Computed values

* (GaₓLu₁₋ₓ)₂O₃ (x = 0.979) [C2/m, no. 12], random alloy: r2SCAN ΔE_mix 3.6 meV atom⁻¹, alloy interaction parameter 0.437 eV per shared site, calculated density 6.01 g/cc, deviation from Vegard's law, (V − V_Vegard)/V_Vegard 0.3 %
* GaₓFe₁₋ₓP (x = 0.875) [F-43m, no. 216], random alloy: r2SCAN (remark: HSE06's gap comes out narrower than the semilocal one, so one of them is wrong) ΔE_mix 22.6 meV atom⁻¹, alloy interaction parameter 0.414 eV per shared site, calculated density 4.07 g/cc, deviation from Vegard's law, (V − V_Vegard)/V_Vegard 1.8 %
* WₓTa₁₋ₓS₂ (x = 0.5) [R3m, no. 160], random alloy: r2SCAN+rVV10 ΔE_mix 4.1 meV atom⁻¹, alloy interaction parameter 0.049 eV per shared site, total spin moment per atom 0.01 μ_B/atom, calculated density 7.30 g/cc, deviation from Vegard's law, (V − V_Vegard)/V_Vegard -1.0 %
* TaₓHf₁₋ₓB₂ (x = 0.25) [P6/mmm, no. 191], random alloy: r2SCAN ΔE_mix -6.6 meV atom⁻¹, alloy interaction parameter -0.105 eV per shared site, calculated density 11.5 g/cc, deviation from Vegard's law, (V − V_Vegard)/V_Vegard -0.3 %
* CoₓFe₁₋ₓB (x = 0.75) [Pnma, no. 62], random alloy: r2SCAN ΔE_mix 26.2 meV atom⁻¹, alloy interaction parameter 0.279 eV per shared site, calculated density 7.45 g/cc, deviation from Vegard's law, (V − V_Vegard)/V_Vegard -0.1 %
* Y₂Mo₀.₇₅Ti₁.₂₅O₇ [I4₁/a, no. 88], random alloy: r2SCAN+U ΔE_mix 5.3 meV atom⁻¹, alloy interaction parameter 0.126 eV per shared site, total spin moment per atom 0.14 μ_B/atom, calculated density 5.31 g/cc, deviation from Vegard's law, (V − V_Vegard)/V_Vegard 0.1 %
* Pd3Si0.25P0.75 [Pnma], random alloy: r2SCAN ΔE_mix -1.3 meV atom⁻¹, alloy interaction parameter -0.027 eV per shared site, calculated density 9.92 g/cc, deviation from Vegard's law, (V − V_Vegard)/V_Vegard 0.1 %
* CaCu₃Mn₂Ti₂O₁₂ [Im-3, no. 204], random alloy: r2SCAN+U ΔE_mix -1.1 meV atom⁻¹, alloy interaction parameter -0.022 eV per shared site, total spin moment per atom 0.15 μ_B/atom, calculated density 5.37 g/cc, deviation from Vegard's law, (V − V_Vegard)/V_Vegard 0.0 %
* CaVₓFe₁₋ₓO₃ (x = 0.75) [Pnma, no. 62], random alloy: r2SCAN+U ΔE_mix -43.6 meV atom⁻¹, alloy interaction parameter -1.163 eV per shared site, calculated density 4.28 g/cc, deviation from Vegard's law, (V − V_Vegard)/V_Vegard 1.2 %
* SnₓY₁₋ₓTe (x = 0.733) [Fm-3m, no. 225], random alloy: r2SCAN+rVV10 (remark: The cell didn't keep the structure that is given, since its atoms moved up to 1.8 Å from their sites and it was strained by 9%, so its values are those of a distorted form) ΔE_mix -4.7 meV atom⁻¹, alloy interaction parameter -0.048 eV per shared site, calculated density 5.92 g/cc, deviation from Vegard's law, (V − V_Vegard)/V_Vegard 9.6 %
* CdₓZn₁₋ₓGeAs₂ (x = 0.5) [I-42d, no. 122], random alloy: r2SCAN+rVV10 ΔE_mix 7.9 meV atom⁻¹, alloy interaction parameter 0.126 eV per shared site, calculated density 5.48 g/cc, deviation from Vegard's law, (V − V_Vegard)/V_Vegard 0.0 %
* TiₓHf₁₋ₓP₂ (x = 0.75) [Pnma, no. 62], random alloy: r2SCAN ΔE_mix 16.8 meV atom⁻¹, alloy interaction parameter 0.268 eV per shared site, calculated density 5.33 g/cc, deviation from Vegard's law, (V − V_Vegard)/V_Vegard 0.4 %
* LaSb0.489P0.511 [Fm-3m], random alloy: r2SCAN+rVV10 ΔE_mix 45.9 meV atom⁻¹, alloy interaction parameter 0.367 eV per shared site, calculated density 5.72 g/cc, deviation from Vegard's law, (V − V_Vegard)/V_Vegard 0.1 %
* Ta₀.₇₅Nb₂.₂₅Sn [Pm-3n, no. 223], random alloy: r2SCAN ΔE_mix 0.1 meV atom⁻¹, alloy interaction parameter 0.001 eV per shared site, total spin moment per atom 0.00 μ_B/atom, calculated density 10.33 g/cc, deviation from Vegard's law, (V − V_Vegard)/V_Vegard 0.0 %
* Sr₂V₀.₁₂₅Ti₀.₈₇₅O₄ [I4/mmm, no. 139], random alloy: r2SCAN+U ΔE_mix -1.0 meV atom⁻¹, alloy interaction parameter -0.066 eV per shared site, total spin moment per atom 0.00 μ_B/atom, calculated density 5.02 g/cc, deviation from Vegard's law, (V − V_Vegard)/V_Vegard 0.0 %
* SnₓBa₁₋ₓTe (x = 0.257) [Fm-3m, no. 225], random alloy: r2SCAN+rVV10 ΔE_mix 45.3 meV atom⁻¹, alloy interaction parameter 0.474 eV per shared site, calculated density 5.31 g/cc, deviation from Vegard's law, (V − V_Vegard)/V_Vegard 1.8 %